Simulation summary

Q: What does r2SCAN give for a Ga atom (bonded to 4 O; 2.85 Å from the defect) at an O vacancy holding one H (charge +1; as H on metal; the missing O was bonded to 2 Ga and 1 Zn; nearest metals Ga at 1.8 Å, Zn at 2.0 Å, Ga at 2.8 Å, Zn at 3.2 Å and In at 3.3 Å) in InGaZnO4 in the amorphous state (remark: such values missed their lab check; a learned potential made the glass)?
A: The quadrupole coupling C_Q of ⁷¹Ga is -23.8 MHz and the field-gradient asymmetry η is 0.58.

Task: estimate the r²SCAN + T-matrix and Boltzmann transport result for a C-for-Sb substitution (CSb) in zinc-blende GaSb (q = -1, defect density 1×10²⁰ cm⁻³, without phonon-carrier scattering) (remark: this method missed its lab check on dopants that give free carriers; the defect's scattering is probably a little low).
Answer: lattice thermal conductivity at 300 K (with only the defect's force-constant change) 24.8 W/(m K)

Task: estimate the r2SCAN result for a Si dangling bond (backed by two Ge and one Si) near the interface of HfO2/SiO2 on Si0.75Ge0.25(001) strained to Si (0.6 Å into the Si0.75Ge0.25 from interface 4, the lower (001) face of Si0.75Ge0.25 against SiO2, total charge 0, reaction: Si-H + H′2 → Si-H′ + HH′) (remark: one path at one site in one model; only H's modes are counted; the same calculation in HSE06 missed its lab check).
Answer: zero-point correction to the forward barrier (with hydrogen) -0.132 eV, zero-point correction to the forward barrier (with deuterium) -0.093 eV, zero-point correction to the reverse barrier (with hydrogen) -0.131 eV, zero-point correction to the reverse barrier (with deuterium) -0.093 eV, zero-point correction to the reaction energy (with hydrogen) 0.000 eV and zero-point correction to the reaction energy (with deuterium) 0.000 eV

Task: estimate the HSE06 ΔSCF on r²SCAN+rVV10 geometries result for a Cl atom (in Cl3Si; bonded to Si, and to Hf of the surface; one of 2 alike) of reacted SiCl4 (split into Cl3Si (on Hf and O) and Cl (on Hf)) on hydroxylated m-HfO2(-111) slab with 2.3 singly coordinated and 2.3 bridge-bonded OH groups per nm² of surface (coverage = 0.76/nm2) (remark: its lab check passed, but had no case like this; other products may be lower).
Answer: core-level Cl 2p3/2 binding energy (from the vacuum level of the adsorbate-free surface, calibrated to one measured line) 204.79 eV

Q: What does PBE0-D3(BJ)//ωB97X-D3(BJ) give for the gas-phase dissociative ionization e⁻ + SiF2ClI → SiFClI + F⁺ + 2 e⁻ (remark: not checked against measurements)?
A: The thermochemical threshold energy at 0 K is 23.75 eV.

Task: estimate the r²SCAN on r²SCAN+rVV10 geometries result for reacted Ta(NMe2)5 (turned into C10H31N5Ta (with H from the slab, with no bond to the surface)) on Ru(0001), with a full layer of H in fcc hollows (coverage 0.99 per nm²) (remark: other products may be lower).
Answer: work function with the adsorbate 2.06 eV

Task: estimate the r²SCAN-D4//ωB97X-D3(BJ) result for gas-phase TeOF3 fragmenting into TeF3 and atomic oxygen (remark: not checked against measurements).
Answer: bond dissociation energy at 0 K 3.14 eV

Q: What does DD-PBE0 on HSE06 geometries give for a Ni-for-Si substitution (NiSi) in 4H-SiC (4H polytype, charge -1, spin 3/2, on the hexagonal site of Si, about C3v symmetry, nucleus: Ni with 4 C at 1.97 to 1.99 Å, part of the defect and with the most spin) (remark: transition-metal guests' couplings missed their lab check; much of the isotropic part may be the PAW potential's error; the orbital term is left out, and may be large)?
A: The isotropic ⁶¹Ni hyperfine coupling a is 32.6 MHz.

Q: What does harmonic transition-state theory on r²SCAN+rVV10//rev-vdW-DF2 give for CH3CH2I* dissociation to C2H5* + I* at the (111) surface of iridium (remark: the same calculation in rev-vdW-DF2 missed its lab check on barriers; further bonds break past the saddle)?
A: The log10 of the forward rate constant in s⁻¹ (200 °C) is 11.3, the log10 of the forward rate constant in s⁻¹ (300 °C) is 11.6, the log10 of the forward rate constant in s⁻¹ (400 °C) is 11.8, the log10 of the backward rate constant in s⁻¹ (300 °C, per site at unit coverages) is -0.8 and the log10 of the reaction probability per collision from the gas (300 °C) is 0.0.

Task: estimate the scalar-relativistic r²SCAN result for the isolated neutral C–Os diatomic system (most stable electronic state found within the spin-unrestricted approach) (remark: spin-contaminated, so the true ground state's may differ).
Answer: net number of unpaired spins (0.7 Å apart) 0.00 and net number of unpaired spins (0.8 Å apart) 0.00

Q: What does PW6B95-D3(BJ)//ωB97X-D3(BJ) give for the reactant complex of the gas-phase protolysis NbBr5 + N2H4 → Nb(NH2NH)Br4 + HBr (singlet) (remark: not checked against measurements)?
A: The enthalpy at 298 K relative to the separated reactants is -112.3 kJ/mol.

Q: What does optB88-vdW//rev-vdW-DF2 give for the reaction Al(C2H5)3(g) + Rh(CH2CHCH2)(CO)2(g) → RhAl(s) + CH3CHCH2(g) + 3 C2H4(g) + 2 CO(g) + H2(g) (remark: this method missed its lab check, putting depositions too far uphill)?
A: The electronic reaction energy is 1.22 eV, the reaction free energy with each gas at 1 bar (200 °C) is -2.35 eV, the reaction free energy with each gas at 1 bar (300 °C) is -3.01 eV and the reaction free energy with each gas at 1 bar (400 °C) is -3.65 eV.